Calculated properties

Y3CuO (space group Cmcm) | r2SCAN meta-GGA | elongation of the equilibrium shape 1.03 | flatness of the equilibrium shape 1.012 | share of the equilibrium shape on its main form of face 21 % | mean surface energy of the equilibrium shape 1.15 J/m² | formation energy of a 5 nm particle -1.166 eV per atom | sphericity of the equilibrium shape 0.97
Y2Ir3Ge5 (space group Ibam) | r2SCAN meta-GGA | elongation of the equilibrium shape 1.11 | flatness of the equilibrium shape 1.08 | share of the equilibrium shape on its main form of face 20 % | mean surface energy of the equilibrium shape 1.28 J/m² | formation energy of a 5 nm particle -0.600 eV per atom | sphericity of the equilibrium shape 0.96
Cr₈Ru (space group I4/mmm, #139) | r²SCAN+rVV10 | elongation of the equilibrium shape 1.02 | flatness of the equilibrium shape 1 | mean surface energy of the equilibrium shape 2.89 J/m² | formation energy of a 5 nm particle 0.340 eV per atom
YGa (space group Cmcm, #63) | r2SCAN meta-GGA | elongation of the equilibrium shape 1.05 | flatness of the equilibrium shape 1.274 | share of the equilibrium shape on its main form of face 52 % | mean surface energy of the equilibrium shape 1.08 J/m² | formation energy of a 5 nm particle -0.546 eV per atom | sphericity of the equilibrium shape 0.88
MnCo₃Ge₂ (space group P3̄m1, #164) | r2SCAN meta-GGA | elongation of the equilibrium shape 1 | flatness of the equilibrium shape 1.26 | mean surface energy of the equilibrium shape 1.53 J/m² | formation energy of a 5 nm particle -0.017 eV per atom | sphericity of the equilibrium shape 0.91
Sb₁₆Te₃ (space group R3̄m, #166) | r²SCAN+D4 | elongation of the equilibrium shape 1 | flatness of the equilibrium shape 2.29 | share of the equilibrium shape on its main form of face 50 % | mean surface energy of the equilibrium shape 0.31 J/m² | formation energy of a 5 nm particle 0.062 eV per atom | sphericity of the equilibrium shape 0.79
Lu₂RhTl (space group P4/mmm, #123) | r²SCAN+rVV10 | elongation of the equilibrium shape 1 | flatness of the equilibrium shape 1.03 | share of the equilibrium shape on its main form of face 45 % | mean surface energy of the equilibrium shape 1.30 J/m² | formation energy of a 5 nm particle -0.483 eV per atom | sphericity of the equilibrium shape 0.95
zinc hexafluorosilicate (space group R3̄, #148) | r²SCAN+rVV10 | elongation of the equilibrium shape 1.1 | flatness of the equilibrium shape 1 | share of the equilibrium shape on its main form of face 90 % | mean surface energy of the equilibrium shape 0.59 J/m² | formation energy of a 5 nm particle -3.097 eV per atom | sphericity of the equilibrium shape 0.84
CaCu₄Zn₈ (space group I4/mmm, #139) | r²SCAN+rVV10 | elongation of the equilibrium shape 1 | flatness of the equilibrium shape 1.03 | share of the equilibrium shape on its main form of face 29 % | mean surface energy of the equilibrium shape 1.412 J/m² | formation energy of a 5 nm particle -0.023 eV per atom | sphericity of the equilibrium shape 0.97
Hg3Cd2 (space group Fdd2) | r2SCAN meta-GGA (remark: with most of the surface rearranged) | elongation of the equilibrium shape 1.05 | flatness of the equilibrium shape 1.08 | share of the equilibrium shape on its main form of face 41 % | mean surface energy of the equilibrium shape 0.35 J/m² | formation energy of a 5 nm particle 0.082 eV per atom | sphericity of the equilibrium shape 0.94
Mo4N3 (space group Imm2) | r2SCAN meta-GGA | elongation of the equilibrium shape 1.05 | flatness of the equilibrium shape 1.01 | share of the equilibrium shape on its main form of face 29.4 % | mean surface energy of the equilibrium shape 2.47 J/m² | formation energy of a 5 nm particle -0.252 eV per atom | sphericity of the equilibrium shape 0.95
Fe₇Ni₅ (space group Cmmm, #65) | r2SCAN meta-GGA | elongation of the equilibrium shape 1.023 | flatness of the equilibrium shape 1.02 | mean surface energy of the equilibrium shape 2.37 J/m² | formation energy of a 5 nm particle 0.176 eV per atom | sphericity of the equilibrium shape 0.95
InAsTe3 (space group R3m) | r²SCAN+rVV10 | elongation of the equilibrium shape 1
Li₂CdGe (space group Fm3̄m, #225) | r²SCAN+rVV10 | elongation of the equilibrium shape 1 | flatness of the equilibrium shape 1 | mean surface energy of the equilibrium shape 0.717 J/m² | formation energy of a 5 nm particle -0.159 eV per atom | sphericity of the equilibrium shape 0.94
Ho₄BiS₂ (space group Cmcm, #63) | r2SCAN meta-GGA | elongation of the equilibrium shape 1.1 | flatness of the equilibrium shape 1.06 | share of the equilibrium shape on its main form of face 52 % | mean surface energy of the equilibrium shape 0.88 J/m² | formation energy of a 5 nm particle -1.427 eV per atom | sphericity of the equilibrium shape 0.89
Ti₅Ga₂C₃ (space group R3̄m, #166) | r2SCAN meta-GGA | elongation of the equilibrium shape 1.13 | flatness of the equilibrium shape 1 | share of the equilibrium shape on its main form of face 42 % | mean surface energy of the equilibrium shape 2.17 J/m² | formation energy of a 5 nm particle -0.664 eV per atom | sphericity of the equilibrium shape 0.91
Ca₂Mg₃Al (space group R3̄m, #166) | r²SCAN+rVV10 | elongation of the equilibrium shape 1.01 | flatness of the equilibrium shape 1 | mean surface energy of the equilibrium shape 0.874 J/m² | formation energy of a 5 nm particle 0.014 eV per atom | sphericity of the equilibrium shape 0.97
211 MAX phase Nb₂AlC | r2SCAN meta-GGA | elongation of the equilibrium shape 1.18 | flatness of the equilibrium shape 1 | share of the equilibrium shape on its main form of face 45 % | mean surface energy of the equilibrium shape 2.39 J/m² | formation energy of a 5 nm particle -0.319 eV per atom | sphericity of the equilibrium shape 0.94
europium molybdate (space group C2/c, #15) | r2SCAN meta-GGA (remark: with most of the surface rearranged) | elongation of the equilibrium shape 1.21 | flatness of the equilibrium shape 1.08 | share of the equilibrium shape on its main form of face 33 % | mean surface energy of the equilibrium shape 0.527 J/m² | formation energy of a 5 nm particle -2.458 eV per atom | sphericity of the equilibrium shape 0.92
Ba₂MnO₄ (space group I4/mmm, #139) | r2SCAN meta-GGA | elongation of the equilibrium shape 1 | flatness of the equilibrium shape 2.084 | share of the equilibrium shape on its main form of face 52 % | mean surface energy of the equilibrium shape 0.59 J/m² | formation energy of a 5 nm particle -2.576 eV per atom
Zr2Ga (space group I4/mcm) | r2SCAN meta-GGA | elongation of the equilibrium shape 1 | flatness of the equilibrium shape 1.06 | mean surface energy of the equilibrium shape 1.82 J/m² | formation energy of a 5 nm particle -0.243 eV per atom | sphericity of the equilibrium shape 0.97
Fe₇Ir (space group P6̄m2, #187) | r2SCAN meta-GGA | elongation of the equilibrium shape 1.02 | flatness of the equilibrium shape 1 | share of the equilibrium shape on its main form of face 27 % | mean surface energy of the equilibrium shape 2.15 J/m² | formation energy of a 5 nm particle 0.296 eV per atom | sphericity of the equilibrium shape 0.98
Zr₂PSe₂ (space group R3̄m, #166) | r²SCAN+rVV10 | elongation of the equilibrium shape 1 | flatness of the equilibrium shape 4.48 | share of the equilibrium shape on its main form of face 66 % | mean surface energy of the equilibrium shape 0.41 J/m² | formation energy of a 5 nm particle -1.461 eV per atom | sphericity of the equilibrium shape 0.65
HfNi₂ZnAl₄ (space group I4/mmm, #139) | r2SCAN meta-GGA | elongation of the equilibrium shape 1.01 | flatness of the equilibrium shape 1 | share of the equilibrium shape on its main form of face 44 % | mean surface energy of the equilibrium shape 1.81 J/m² | formation energy of a 5 nm particle -0.326 eV per atom | sphericity of the equilibrium shape 0.94
CaSc2Cu4Si4 (space group Immm) | r2SCAN meta-GGA | elongation of the equilibrium shape 1.02 | flatness of the equilibrium shape 1.05 | share of the equilibrium shape on its main form of face 36 % | mean surface energy of the equilibrium shape 1.468 J/m² | formation energy of a 5 nm particle -0.395 eV per atom | sphericity of the equilibrium shape 0.95
MnCo8 (space group I4/mmm) | r2SCAN meta-GGA | elongation of the equilibrium shape 1.057 | flatness of the equilibrium shape 1 | share of the equilibrium shape on its main form of face 33 % | mean surface energy of the equilibrium shape 2.45 J/m² | formation energy of a 5 nm particle 0.207 eV per atom | sphericity of the equilibrium shape 0.96
Sc₃Hf₂Sb₃ (space group P6₃/mcm, #193) | r2SCAN meta-GGA | elongation of the equilibrium shape 1 | flatness of the equilibrium shape 1.013 | share of the equilibrium shape on its main form of face 38 % | mean surface energy of the equilibrium shape 1.27 J/m² | formation energy of a 5 nm particle -0.596 eV per atom | sphericity of the equilibrium shape 0.96
Y3Pd3InAl2 (space group Amm2) | r²SCAN+rVV10 | elongation of the equilibrium shape 1.02 | flatness of the equilibrium shape 1.004 | share of the equilibrium shape on its main form of face 34 % | mean surface energy of the equilibrium shape 1.48 J/m² | formation energy of a 5 nm particle -0.660 eV per atom | sphericity of the equilibrium shape 0.96
SrHgIn₃ (space group I4mm, #107) | r²SCAN+rVV10 | elongation of the equilibrium shape 1.15 | flatness of the equilibrium shape 1 | mean surface energy of the equilibrium shape 0.72 J/m² | formation energy of a 5 nm particle -0.280 eV per atom | sphericity of the equilibrium shape 0.94
La₄Al₂O (space group I4/mmm, #139) | r²SCAN+rVV10 | elongation of the equilibrium shape 1 | flatness of the equilibrium shape 1.23 | share of the equilibrium shape on its main form of face 24 % | mean surface energy of the equilibrium shape 0.908 J/m² | formation energy of a 5 nm particle -0.847 eV per atom | sphericity of the equilibrium shape 0.95
Ag₃Ni₃TeO₈ (space group C2/m, #12) | r2SCAN meta-GGA | elongation of the equilibrium shape 1.15 | flatness of the equilibrium shape 1.04 | share of the equilibrium shape on its main form of face 33 % | mean surface energy of the equilibrium shape 0.89 J/m² | formation energy of a 5 nm particle -0.765 eV per atom | sphericity of the equilibrium shape 0.92
EuTiAs₂ (space group R3̄m, #166) | r2SCAN meta-GGA | elongation of the equilibrium shape 1.04 | flatness of the equilibrium shape 1 | share of the equilibrium shape on its main form of face 100 % | mean surface energy of the equilibrium shape 0.603 J/m² | formation energy of a 5 nm particle -1.112 eV per atom | sphericity of the equilibrium shape 0.81